Computed values

crystal, space group, system, functional, result
La3Pt2In3, #189, "Gd(La), 1 in 9", SCAN+rVV10, density of electronic states g(E) within roughly 0.4 eV on either side of the Fermi level 0.576 states/eV per atom; electron spin polarization in an energy window around EF -0.93 %; total magnetic moment per cell 7.28 μ_B; maximum spin magnetic moment on a single atom 6.943 μ_B
NbVGe2Sb2, #99, "Sc(Nb), 1 in 4", r2SCAN, density of electronic states g(E) within roughly 0.4 eV on either side of the Fermi level 0.341 states/eV per atom